When the band of the O-H stretch of OH bonded to Hf (the higher in wavenumber of 2 such; one mode per cell) at the reacting site before the step O-HfCl(OH)2* + H2O → O-Hf(OH)3* + HCl (earlier: HfCl4 binds at O-H and loses Cl as HCl, then H2O replaces the grafted group's Cl with OH, releasing HCl (twice)) on SiO2(101) (α-cristobalite, 4.9 single silanols/nm²) (1.6 nm² surface cell) is calculated with PBEsol (remark: such values missed their lab check in r2SCAN+rVV10), the harmonic normal-mode frequency is 3754 cm^-1.